Computed values

Crystal	Space group	System	Method	Remark	Mean electron effective mass [electron masses]
monoclinic F8Ge2Zr	C2/m	-	rVV10	doubtful	1.32
hexagonal SSeSn	P63mc	atomically thin sheet, number of layers: 3	rev-vdW-DF2	-	0.33
monoclinic GeMg2O8Si2	C2/m	-	DFT (PBEsol)	-	0.42
rhombohedral Bi2GeS2Te2	R3m	-	r2SCAN+rVV10	doubtful	0.22